{"formula": "Y3Sc7(110) surface", "sg": "#12", "case": "9.0 Å film", "xc": "DFT-HSE06", "computed band gap [eV]": 0.00}
{"formula": "SrInBF6", "sg": "#1", "xc": "vdW-DF", "computed band gap [eV]": 3.11}